{"formula": "cubic ordered AgBr0.25Cl0.75", "sg": "Pm-3m, cubic", "xc": "LDA", "ΔH_mix relative to AgCl (Fm-3m) and AgBr (Fm-3m) [meV per atom]": 7.682}
{"formula": "cubic ordered AgBr0.75Cl0.25", "sg": "Pm-3m, cubic", "xc": "HSE06", "remark": "doubtful: it includes the strain energy of another functional's geometry", "ΔH_mix relative to AgCl (Fm-3m) and AgBr (Fm-3m) [meV per atom]": 3.515}